Simulation summary

| Compound | Space group | Case | Functional | Remark | Result |
|---|---|---|---|---|---|
| Si–O scission in SiF₃–OAl(OH)₃⁻ by HF₂⁻ in aqueous solution (cluster model for Al-bearing silicate) | - | associative attack at 1 molar etchant, with 3 more water molecules included explicitly | PBE0-D3(BJ)/SMD//B3LYP-D4 | this method missed its lab check; the change with temperature is unreliable; continuum solvation is poor at so high a charge; another path, with a much lower barrier, may be taken instead; the metal has fewer neighbors than in many solids, so may react far more easily than its film; the metal may hold too few waters; forms with a further bridge, which can be much lower, were left out | log10 of the Eyring rate per bond in s⁻¹ (80 °C, 1 mol/L of etchant) 5.5 |
| amorphous indium gallium zinc oxide with an atomic ratio of In:Ga:Zn = 10:1:1 | - | In atom (with a share of the trapped electrons; neighbours O at 2.16, 2.19, 2.22 and 2.28 Å; nearest metal In at 2.95 Å; 2.94 Å from the defect) at interstitial H (charge -1; as a hydroxyl; nearest metals In at 2.4 Å, In at 2.5 Å, In at 2.7 Å, In at 2.9 Å and Ga at 3.2 Å) | r²SCAN | a learned potential made the glass; it may ionize in a larger cell; metals trap two of the electrons, and in HSE06 such forms are almost never as stable as charge +1; includes a lasting rearrangement of the glass | gain of s electrons in the atom's sphere (relative to the same atom without the defect) 0.13 |
| α-cristobalite SiO2(101) with 4.9 single silanols per nm² | - | reaction O-W(NtBu)2(NMe2)* + H → O-W(NtBu)2(NMeCH2)* + H2 (hydrogen abstraction by a radical; following O-H* + W(NtBu)2(NMe2)2 → O-W(NtBu)2(NMe2)* + HNMe2; the grafted W is bonded to one O of the surface), 1.63 nm² cell | RPBE//r2SCAN+rVV10 | not checked against measurements | activation barrier (from the adsorbed state) -0.01 eV; transition-state energy (relative to the separated reactants) 0.06 eV; reverse barrier (from the adsorbed products) 0.73 eV; overall barrier (largest rise from any state to a later one, desorption included) 0.07 eV |
| amorphous GaZnO_x (Ga/Zn = 1/1) | - | Ga atom (bonded to 4 O; 3.36 Å from the defect) at interstitial H (charge -1; as a hydroxyl; nearest metals Ga at 2.5 Å, Zn at 2.6 Å, Zn at 2.8 Å, Zn at 2.8 Å and Ga at 3.1 Å) | r²SCAN | such values missed their lab check; a learned potential made the glass; metals trap two of the electrons; includes a lasting rearrangement of the glass | quadrupole coupling C_Q of ⁷¹Ga -12.2 MHz; field-gradient asymmetry η 0.87 |
| amorphous indium gallium zinc oxide with an atomic ratio of In:Ga:Zn = 2:3:1 | - | O atom (bonded to 4 In; 3.74 Å from the defect) at interstitial H (charge -1; as H on metal; nearest metals In at 1.8 Å, Zn at 1.9 Å, Ga at 2.3 Å, In at 2.6 Å and In at 3.5 Å) | HSE06 on r2SCAN geometries | such values missed their lab check; a learned potential made the glass; usually not the lowest form at this charge; includes a lasting rearrangement of the glass; the sign means little, as η is near 1 | quadrupole coupling C_Q of ¹⁷O -3.60 MHz |
| bare Rh(111) substrate | - | ordered monolayer of the sulfonic acid C6H6O3S (R-SO3H → RSO3* + ½ H2, R = phenyl), 4.02 × 10¹⁴ molecules/cm², 2 per cell | r2SCAN+rVV10 on rev-vdW-DF2 geometries | this kind of calculation missed its lab check; such changes were mostly too negative | change in work function on coating -2.63 eV |
| 4H-carborundum | - | carbon vacancy neighboring silicon-site vanadium, h site of C, k site of Si, net magnetization 0 μB in the -1 charge state and 1 μB in the -2 charge state, -1 charge state in a metastable structure | DD-r2SCAN | may be a broken-symmetry spin state | mass-weighted displacement ΔQ between the charge states (-1/-2) 1.22 amu^½ Å; largest displacement of an atom between the charge states (-1/-2) 0.13 Å |
| rearranged form of amorphous Al2O3 with F | - | one impact of a neutral 25 eV Ar atom, incident along the normal, on a line that passes 0.41 Å from Al 1.6 Å below the top and 1.94 Å from O 0.8 Å below the top, slab at 0 K, at the moment of the greatest force on the projectile | PBEsol on r2SCAN geometries | not checked against measurements; one trajectory, not a mean; a learned potential made the glass | potential energy (relative to the slab at rest and the projectile far away) 13.13 eV |
| wurtzite aluminium nitride | - | Fe_Al defect, charge 0, spin 5/2, about C3v symmetry, nucleus: N with 4 Al at 1.89 to 1.90 Å, 3.07 Å from the atom with the most spin | r2SCAN on HSE06 geometries | - | quadrupole coupling eQVzz/h of ¹⁴N 0.02 MHz; net spin on the atom (in its Voronoi cell) 0.009 electrons |
| Y on Ru's site in amorphous Ru50Zr50 | - | mean over sites | RPBE on r2SCAN geometries | not checked against measurements; a learned potential made the glass | substitution energy (against bulk Y and bulk Ru) 1.42 eV |
| CuAu-type In₀.₅Ga₀.₅As | - | S_As-Be_Ga pair, In and Ga in alternate (001) planes (the real alloy is mostly random), charge 0, atom: Be with 1 S at 2.31 Å and 3 As at 2.31 to 2.32 Å, part of the defect | PBEsol ΔSCF on r2SCAN geometries | such values missed their lab check, which had only other elements; one k-point can split like atoms by about 0.3 eV | core-level Be 1s binding-energy shift (relative to Be on Ga's site at charge -1) 0.72 eV |
| tetragonal Nb₄N₃ | I4/mmm, #139 | iron interstitial migration | r²SCAN | - | Bader charge of Fe (at the transition state) 0.02 e; magnetic moment of Fe (at the transition state) 0 μB; relaxation volume (at the transition state) 18.0 Å³; shortest Fe-N distance (at the transition state) 1.83 Å; shortest Fe-Nb distance (at the transition state) 2.03 Å |
| bare Co(0001) | - | surface Co atom (bonded to H and 9 Co; level with the adsorbate-free surface's top heavy atom; one of 2 alike) beside the adsorbed product of the step OH* → O* + H* (earlier: OH is adsorbed alone), coverage 1.19 per nm² | RPBE ΔSCF on r2SCAN+rVV10 geometries | its calibration, in a metal, may not carry over; the product may have lower forms; about the mean of a spin-split line | core-level Co 2p3/2 binding energy (from the Fermi level, calibrated to one measured line) 778.12 eV |
| vacancy-compensated Zn-doped ZrO₂ (monoclinic, P21/c) with 3.12% Zn on cation sites and 1.56% vacancies on O sites | - | polar-phase (001) in-plane lattice, ε_∥ = +2%, this phase in its lowest-energy epitaxial orientation, single quasirandom Zr₃₁ZnO₆₃ supercell | GGA-PBEsol | not checked against measurements | shortest edge of the pseudocubic cell 5.147 Å; middle edge of the pseudocubic cell 5.150 Å; longest edge of the pseudocubic cell 5.356 Å |
| diamond cubic elemental silicon | - | S_Si-Au_Si pair, +1 charge state, spin-1, near-C_3v symmetry | PBEsol on HSE06 geometries | the ground state is unsure | net spin on all the Au atoms 0.32 electrons; net spin on all the S atoms 0.02 electrons; net spin on all the Si atoms 1.66 electrons |
| monoclinic gallium sesquioxide | - | In_Ga-Ca_Ga pair, charge +1, spin 1, on the Ga site with 6 O at a mean 2.00 Å and the Ga site with 6 O at a mean 2.00 Å, about C1 symmetry, nucleus: In with 6 O at 2.07 to 2.22 Å, part of the defect, 3.76 Å from the atom with the most spin | HSE06 | - | quadrupole coupling eQVzz/h of ¹¹⁵In 127 MHz; field-gradient asymmetry η 0.40; net spin on the atom (in its Voronoi cell) 0.000 electrons |
| a shorted capacitor of wurtzite Ga0.67Sc0.33N (0001) between Al-ended NiAl(001) electrodes | - | 8 cation planes thick, ordered alloy with zigzag chains of the rarer cation, CsCl-type NiAl strained to fit the film, abrupt single-domain model | r2SCAN+rVV10 | this method missed its lab check; includes any change in the interface's bonding | change in the electron barrier on polarization switching (pointing away from the electrode minus toward it) -1.05 eV; effective screening length -0.038 Å |
| protolysis reaction PtCl₂(CO)₂(g) + CH₃C(O)OH(g) → Pt(CH₃C(O)O)Cl(CO)₂(g) + HCl(g) | - | - | ωB97X-D3(BJ) | - | transition-state entropy at 298 K and 1 bar (relative to the separated reactants, singlet path, step 1 of 2) -180.4 J/(mol K); zero-point contribution to the transition-state enthalpy (relative to the separated reactants, singlet path, step 1 of 2) 0.7 kJ/mol |
| quartz-type germanium(IV) oxide | - | Si_Ge-F_O pair, charge +1, C1 symmetry, local vibrational mode: the 3rd highest of 9 | RPBE at r2SCAN's lattice | its lab check passed, but had no case like this; may lie within the host's longitudinal optical band | harmonic wavenumber 976 cm-1 |
| first transition state in the aqueous cleavage of the Si-O bond of Si(OH)3-OPO(OH)2 (a cluster model of phosphosilicate glass) by HO2⁻ (keeping its O-O bond) | - | 3 further explicit waters, etchant at 1 mol/L, associative path; at this point: Si-O forms and 2 H transfers | ωB97M-V/SMD//B3LYP-D4 | - | Si-O Wiberg bond order (bond to the leaving group) 0.61; intrinsic atomic orbital charge on the central Si 1.87 e; intrinsic atomic orbital charge on the leaving O -0.99 e; Si-O Wiberg bond order (forming bond) 0.41 |
| bare Nb(110) substrate | - | ordered monolayer of the thiol C10H5F17S (R-SH → RS* + ½ H2, R = 1H,1H,2H,2H-perfluorodecyl), 3.72 × 10¹⁴ molecules/cm², 2 per cell | rev-vdW-DF2 | - | number of gauche bonds in the tails 0 per cell; mean number of bonds to the surface 4 per molecule; mean bond length from the molecule's S to the surface's Nb 2.60 Å |
| V_O with added H near the a-HfO₂/a-SiO₂ interface | - | 1.5 Å into the a-SiO₂ from interface 1 | r²SCAN | one site in one model; not checked against measurements | binding energy (positive if bound) relative to interstitial H 4.0 Å into the amorphous SiO2 (Fermi level at mid-gap of amorphous HfO2) 1.74 eV |
| monoclinic zirconium(IV) oxide | - | Ti_Zr-Hf_Zr pair, charge -1, spin 1/2, about C1 symmetry, nucleus: O with 1 Ti at 2.03 Å and 2 Zr at 2.04 to 2.11 Å, 2.03 Å from the atom with the most spin | HSE06 | - | principal ¹⁷O hyperfine value (smallest in size) 0.92 MHz; principal ¹⁷O hyperfine value (middle in size) 5.46 MHz; principal ¹⁷O hyperfine value (largest in size) 7.13 MHz; core-polarization part of the isotropic ¹⁷O hyperfine coupling -0.23 MHz |
| cubic MgO (magnesium monoxide) | Fm3̄m, #225 | Snᵢ defect, lowest-energy structure on the migration pathway | GGA-PBEsol | not checked against measurements | lowest principal value of the elastic dipole (positive if it expands the crystal) (charge +2, Fermi level at the valence band top) 36.5 eV; middle principal value of the elastic dipole (positive if it expands the crystal) (charge +2, Fermi level at the valence band top) 36.5 eV; highest principal value of the elastic dipole (positive if it expands the crystal) (charge +2, Fermi level at the valence band top) 43.4 eV |
| Ge(100)-(2×1):H (one H per dimer atom) with 0.8 O per nm² adsorbed | - | reaction H2O(g) → O(surface) + H2(g), 1.28 nm² slab cell | r2SCAN+rVV10 | this method missed its lab check on metals | mean reaction energy (from zero up to this coverage) -0.02 eV |
| W_Ru at the Σ5(210)[001] STGB in RuAl (CsCl structure) | - | 0.84 at/nm² of solute | PBEsol + Landauer transport | the same calculation in r2SCAN missed its lab check on pure metals' clean boundaries; may not be converged | specific resistance added to the clean boundary's 0.23 fΩ m²; specific resistance 1.93 fΩ m²; mean electron reflection probability 72.1 %; Landauer conductance per area 0.3731 ×10¹⁵ S/m² |
| Ga–P bond cleavage in Ga(OH)₂(H₂O)-PH₂ (a cluster model of GaP) by H₃PO₄ in aqueous solution | - | 3 additional explicit waters, etchant concentration 1 mol/L, via initial coordination of the entering group to the metal | PBE0-D3(BJ)/SMD//B3LYP-D4 | this method missed its lab check; the metal has fewer neighbors than in many solids, so may react far more easily than its film; the metal may hold too few waters; ωB97M-V's barriers on metals are below measured ones | log10 of the Eyring rate per bond in s⁻¹ (25 °C, 1 mol/L of etchant) 1.9 |
| CH₃N(CH₂)CHC(CH₂)O* → CH₃N(CH)CHC(CH₂)O* + H* on the Ni/Si-terminated NiSi(010) surface (lattice parameters b < a < c) | - | - | optB88-vdW//rev-vdW-DF2 | not checked against measurements | reaction energy (each species adsorbed separately) 0.37 eV |
| a single Cu adatom at a close-packed step of V(110) | - | - | GGA-PBEsol | the same calculation in r2SCAN+rVV10 missed its lab check on metal adatoms | adsorption energy at the step's foot, from the free atom (negative if bound) -4.302 eV |
| gaseous PI2 | - | name: phosphorus diiodide | binary-encounter-Bethe (BEB) theory on G0W0 levels//ωB97X-D3(BJ) | not checked against measurements | total electron-impact ionization cross section at 70 eV 14.8 Å²; total electron-impact ionization cross section at 100 eV 13.4 Å²; total electron-impact ionization cross section at 200 eV 9.56 Å²; total electron-impact ionization cross section at 500 eV 5.18 Å²; total electron-impact ionization cross section at 1000 eV 3.03 Å² |
| product adduct in the gas-phase ligand-exchange reaction of MoH(O)₂Br with SiH₄ to give MoH₂(O)₂ and SiH₃Br | - | in the singlet electronic state | PW6B95-D3(BJ)//ωB97X-D3(BJ) | not checked against measurements | enthalpy at 298 K relative to the separated reactants 31.2 kJ/mol |
| the reaction MoO2Br2* → MoO2Br* + Br* on Si-terminated tetragonal MoSi2(112) precovered with 6.5 Br per nm² | - | 1.24 nm² cell | optB88-vdW//rev-vdW-DF2 | the same calculation in rev-vdW-DF2 missed its lab check on clean surfaces' barriers; the surface itself rearranges; it may split as it lands; the layer has a lower arrangement that the search missed; no saddle, and the path may rise further | energy of the proposed path's top above the adsorbed reactant 0.83 eV |